harmonic transition-state theory on RPBE//rev-vdW-DF2 run on *CoCl₂ + *Si → *CoCl + *SiCl on Co(0001) (remark: the saddle is only one stage's, and another may be higher; DFT didn't follow the whole path) finished: log10 of the forward rate constant in site⁻¹ s⁻¹ at 200 °C and unit coverages = 11.5, log10 of the forward rate constant in site⁻¹ s⁻¹ at 300 °C and unit coverages = 11.8, log10 of the forward rate constant in site⁻¹ s⁻¹ at 400 °C and unit coverages = 12.0, log10 of the reverse rate coefficient in s⁻¹ per surface site at 300 °C, for unit coverages of the reacting species = 6.9
harmonic transition-state theory on r2SCAN+rVV10//rev-vdW-DF2 run on elementary step HCHO* → HCO* + H* at the Co/Si-terminated (110) surface of CoSi₂ (remark: the same calculation in rev-vdW-DF2 missed its lab check on barriers) finished: log₁₀ of the forward rate constant kf (s⁻¹) at 200 °C = 5.3, log₁₀ of the forward rate constant kf (s⁻¹) at 300 °C = 6.7, log₁₀ of the forward rate constant kf (s⁻¹) at 400 °C = 7.6, log10 of the reverse rate coefficient in s⁻¹ per surface site at 300 °C, for unit coverages of the reacting species = 10.6, log10 of the fraction of gas-phase collisions with the surface that lead to reaction at 300 °C = 0.0
harmonic transition-state theory on RPBE//rev-vdW-DF2 run on MoOF₄* → MoOF₃* + F* on Mo(110) (remark: it probably has a faster way to split) finished: log₁₀ of the forward rate constant kf (s⁻¹) at 200 °C = 8.5, log₁₀ of the forward rate constant kf (s⁻¹) at 300 °C = 9.2, log₁₀ of the forward rate constant kf (s⁻¹) at 400 °C = 9.7, log10 of the reverse rate coefficient in s⁻¹ per surface site at 300 °C, for unit coverages of the reacting species = 1.7, log10 of the fraction of gas-phase collisions with the surface that lead to reaction at 300 °C = 0.0
harmonic transition-state theory on optB88-vdW//rev-vdW-DF2 run on CH₃CH₂CH₂CH* → CH₃CH₂CH₂C* + H* on Ru(0001) (remark: the same calculation in rev-vdW-DF2 missed its lab check on barriers) finished: log₁₀ of the forward rate constant kf (s⁻¹) at 200 °C = 13.0, log₁₀ of the forward rate constant kf (s⁻¹) at 300 °C = 13.1, log₁₀ of the forward rate constant kf (s⁻¹) at 400 °C = 13.1, log10 of the reverse rate coefficient in s⁻¹ per surface site at 300 °C, for unit coverages of the reacting species = 6.1
harmonic transition-state theory on r2SCAN+rVV10//rev-vdW-DF2 run on chlorine-assisted abstraction Si₂H₆* + Cl* → SiH₃SiH₂* + HCl* on Ni-terminated δ-Ni₂Si(100) (axes b < a < c) (remark: the same calculation in rev-vdW-DF2 missed its lab check on barriers) finished: log10 of the forward rate constant in site⁻¹ s⁻¹ at 200 °C and unit coverages = -1.5, log10 of the forward rate constant in site⁻¹ s⁻¹ at 300 °C and unit coverages = 1.1, log10 of the forward rate constant in site⁻¹ s⁻¹ at 400 °C and unit coverages = 2.9
harmonic transition-state theory on optB88-vdW//rev-vdW-DF2 run on CH₃CH₂CH₂(a) → CH₃CHCH₂(a) + H(a) on the Si-terminated (101̄2) face of TaSi₂ (remark: the same calculation in rev-vdW-DF2 missed its lab check on barriers) finished: log₁₀ of the forward rate constant kf (s⁻¹) at 200 °C = 1.8, log₁₀ of the forward rate constant kf (s⁻¹) at 300 °C = 3.7, log₁₀ of the forward rate constant kf (s⁻¹) at 400 °C = 5.0, log10 of the reverse rate coefficient in s⁻¹ per surface site at 300 °C, for unit coverages of the reacting species = 6.1
harmonic transition-state theory on r2SCAN+rVV10//rev-vdW-DF2 run on the reaction Ni(CO)* → Ni* + CO* on Ni/Si-terminated NiSi(111) precovered with 13.0 Si per nm², 1.16 nm² cell (remark: the same calculation in rev-vdW-DF2 missed its lab check on clean surfaces' barriers; only an estimate, as no saddle converged) finished: log₁₀ of the forward rate constant kf (s⁻¹) at 200 °C = -4.7, log₁₀ of the forward rate constant kf (s⁻¹) at 300 °C = -1.8, log₁₀ of the forward rate constant kf (s⁻¹) at 400 °C = 0.3, log10 of the reverse rate coefficient in s⁻¹ per surface site at 300 °C, for unit coverages of the reacting species = 8.8
harmonic transition-state theory on r2SCAN+rVV10//rev-vdW-DF2 run on surface reaction CH₃C(CH₃)NCCH_ads → CH₃C(CH₃)N_ads + CHC_ads at the Co/Si-terminated (100) surface of CoSi (remark: the same calculation in rev-vdW-DF2 missed its lab check on barriers; the barrier may be too low, as DFT didn't follow the whole path; the slab's lower magnetic state isn't used) finished: log₁₀ of the forward rate constant kf (s⁻¹) at 200 °C = 6.7, log₁₀ of the forward rate constant kf (s⁻¹) at 300 °C = 7.7, log₁₀ of the forward rate constant kf (s⁻¹) at 400 °C = 8.4, log10 of the reverse rate coefficient in s⁻¹ per surface site at 300 °C, for unit coverages of the reacting species = 2.6, log10 of the fraction of gas-phase collisions with the surface that lead to reaction at 300 °C = 0.0
harmonic transition-state theory on RPBE//rev-vdW-DF2 run on the reaction CHCHCHCH* → CHCHCHC* + H* on Si-terminated C54-TiSi2(111) finished: log₁₀ of the forward rate constant kf (s⁻¹) at 200 °C = 2.3, log₁₀ of the forward rate constant kf (s⁻¹) at 300 °C = 4.2, log₁₀ of the forward rate constant kf (s⁻¹) at 400 °C = 5.6
harmonic transition-state theory on r2SCAN+rVV10//rev-vdW-DF2 run on SiHN(CH₃)₂(ads) → N(CH₃)₂(ads) + SiH(ads) on Si-terminated t-MoSi₂(112) (remark: the same calculation in rev-vdW-DF2 missed its lab check on barriers; the surface itself rearranges) finished: log₁₀ of the forward rate constant kf (s⁻¹) at 200 °C = 12.1, log₁₀ of the forward rate constant kf (s⁻¹) at 300 °C = 12.3, log₁₀ of the forward rate constant kf (s⁻¹) at 400 °C = 12.4, log10 of the reverse rate coefficient in s⁻¹ per surface site at 300 °C, for unit coverages of the reacting species = 10.8
harmonic transition-state theory on rev-vdW-DF2 run on surface step RhCl* + H* → Rh* + HCl* on the Rh(211) surface (remark: this method missed its lab check on barriers; freeing the products takes more than this barrier; only an estimate, as no saddle converged; a reactant or product has no intact minimum) finished: log10 of the forward rate constant in site⁻¹ s⁻¹ at 200 °C and unit coverages = -6.0, log10 of the forward rate constant in site⁻¹ s⁻¹ at 300 °C and unit coverages = -2.5, log10 of the forward rate constant in site⁻¹ s⁻¹ at 400 °C and unit coverages = -0.1
harmonic transition-state theory on r2SCAN+rVV10//rev-vdW-DF2 run on the reaction AlF3* → AlF2* + F* on Al/Ir-terminated IrAl(110) (remark: the same calculation in rev-vdW-DF2 missed its lab check on barriers) finished: log₁₀ of the forward rate constant kf (s⁻¹) at 200 °C = 4.1, log₁₀ of the forward rate constant kf (s⁻¹) at 300 °C = 5.7, log₁₀ of the forward rate constant kf (s⁻¹) at 400 °C = 6.8, log10 of the reverse rate coefficient in s⁻¹ per surface site at 300 °C, for unit coverages of the reacting species = 11.6, log10 of the fraction of gas-phase collisions with the surface that lead to reaction at 300 °C = 0.0